DFT results

Crystal & Symmetry & System & Theory & Result \\
\hline
Zr3Ni3Sb4 & I-43d & (110) surface, no spin & r2SCAN & electron work function 4.52 eV \\
Li3Cr2VO6 & No. 12 & - & r2SCAN+U & shear modulus μ 85 GPa; tensile modulus 211 GPa \\
ZnSnBi2 & No. 122 & (114) facet & r2SCAN+rVV10 & surface energy 0.58 J/m^2 \\
Y3In5 & No. 63 & - & r2SCAN & density 6.77 g/cc; energy above the lowest-energy combination of other phases -28 meV/atom; cohesive energy 3.66 eV/atom; DOS at the Fermi level 0.48 per eV per atom \\